Computed values

At the r2SCAN with HSE06 band edges level, the crystalline MoW–ZrO2 interface (remark: a learned potential made the glass; doubtful) shows a p-type Schottky barrier height of 3.897 eV. At the r2SCAN+rVV10 with dielectric-dependent hybrid r2SCAN band edges level, a film of cubic AlAs(110) on cubic Si(110) shows a valence band offset ΔEv (positive if lower in the substrate) of -0.71 eV. At the DFT-r2SCAN level, S_Si at the Y3Si5(0001)/Si(111) interface (1.3×10¹⁴ per cm²) (remark: a lone dopant may differ; an idealized interface; this method failed its lab check) shows an interstitial energy in the silicon interior with respect to the main interface site of 2.78 eV, a site energy w.r.t. the main interface site (substitutional, bulk-like Si) of 2.76 eV, a substitutional dopant energy in the sixth silicon atomic layer from the interface, referenced to the primary interface site of 2.74 eV, an E(Si site, 3rd atomic layer of Si) − E(main interface site) of 2.57 eV, a relative energy E_rel on a lattice site in the 1st atomic plane of Si (main interface site taken as zero) of 1.59 eV and a solute energy relative to the main interface site (substituted for Si, second atomic layer on the Y3Si5 side) of 0.00 eV. At the r2SCAN+rVV10 with HSE06 band edges level, a film of half-Heusler ZrCoBi(110) on rhombohedral NaHF2(11-20) shows a valence band offset ΔEv (positive if lower in the substrate) of 6.60 eV and a conduction band offset ΔEc (positive if lower in the substrate) of -1.51 eV. According to DFT-r2SCAN, Ga in place of Si at the interface of CoSi2(001) on Si(001), with half a plane of Co (0.84×10¹⁴ per cm²) (remark: an idealized interface; this method failed its lab check) has a ΔSBH for electrons (doped − undoped) of 0.01 eV. According to r2SCAN+rVV10, P63/mcm Ti5Si3(10-10) on Fm-3m PbS(110) (remark: this method failed a lab check: work of separation) has a work of separation of 2.58 J/m². At the r2SCAN+rVV10 level, an Y(0001) contact to SnO monolayer shows a Wad (unrelaxed) of 1.221 J/m², a height of the monolayer above the substrate surface of 2.783 angstrom, a work function Φ of the contact of 3.313 eV and a vacuum-level shift ΔE_vac upon sheet adsorption of 0.447 eV. According to r2SCAN+rVV10, a trigonal Ag2F(10-10)/layered LiNbO2(0001) stack has a minimum atom–atom distance between film and substrate of 1.80 angstrom and an interfacial dipole shift of 3.31 eV.